Simulation summary

| Compound | Symmetry | Functional | Shortest Cu–Si bond length [Å] | Shortest Sc–Cu bond length [Å] |
|---|---|---|---|---|
| Sc₂Cu₃Si | No. 194 | r2SCAN | 2.47 | 2.78 |